{"formula": "Rh2NiAl3", "sg": "P2/m", "xc": "MS-PBEl", "remark": "doubtful: the cells may differ in a second way, such as a distortion that only some of them made, so their differences needn't come from the stated change", "electronic density of states near the Fermi level (within about 0.4 eV) [states/eV per atom]": 0.357}
{"formula": "Sn2Au4Sb", "sg": "No. 11", "case": "Au-site Ag (7-fold site), 1 in 16", "xc": "optB88-vdW", "electronic density of states near the Fermi level (within about 0.4 eV) [states/eV per atom]": 0.422}
{"formula": "SrCu3O4", "sg": "Pm-3n", "case": "Ga substituting for Cu, 1 in 12", "xc": "GGA-PBEsol", "electronic density of states near the Fermi level (within about 0.4 eV) [states/eV per atom]": 0.382}
{"formula": "Ag4LaMg2Ca", "sg": "No. 166", "case": "neutral Mg-on-La antisite defect, 32-atom cell", "xc": "GGA-PBEsol", "electronic density of states near the Fermi level (within about 0.4 eV) [states/eV per atom]": 0.530}
{"formula": "Au2ScYGe2", "sg": "No. 156", "case": "Au-site Ag (7-fold site), 1 in 8", "xc": "BEEF-vdW", "remark": "doubtful: the average over energy may be far from the value at the Fermi level itself, and can even change the other way", "electronic density of states near the Fermi level (within about 0.4 eV) [states/eV per atom]": 0.378}
{"formula": "D019 WIr3", "sg": "P63/mmc", "case": "Ni substituting for Ir, 1 in 18", "xc": "GGA-PBEsol", "electronic density of states near the Fermi level (within about 0.4 eV) [states/eV per atom]": 0.590}
{"formula": "InZn4Ag3La2", "sg": "No. 115", "xc": "BLYP", "electronic density of states near the Fermi level (within about 0.4 eV) [states/eV per atom]": 0.712}
{"formula": "Nb4Ba3KO12", "sg": "No. 123", "case": "O-site Cl (site 3 of 3), 1 in 24", "xc": "SCAN+rVV10", "electronic density of states near the Fermi level (within about 0.4 eV) [states/eV per atom]": 0.250}
{"formula": "InNiRh2B", "sg": "No. 123", "case": "neutral In monovacancy, 30-atom cell", "xc": "HSE06 hybrid DFT", "electronic density of states near the Fermi level (within about 0.4 eV) [states/eV per atom]": 0.509}
{"formula": "Au5Pd2Mg", "sg": "No. 55", "case": "Pd-site Ag, 1 in 8", "xc": "HSE06 hybrid DFT", "electronic density of states near the Fermi level (within about 0.4 eV) [states/eV per atom]": 0.218}
{"formula": "CaPtAl", "sg": "Pbcm", "xc": "r2SCAN meta-GGA", "electronic density of states near the Fermi level (within about 0.4 eV) [states/eV per atom]": 0.438}
{"formula": "FeHf6Te2", "sg": "No. 157", "case": "Te-site Cl, 1 in 6", "xc": "r2SCAN meta-GGA", "electronic density of states near the Fermi level (within about 0.4 eV) [states/eV per atom]": 0.676}